Computed values

## monoclinic Cs$_{3}$La$_{2}$ScS$_{6}$ in Cm
DFT (PBEsol) results
static dielectric constant: 14.6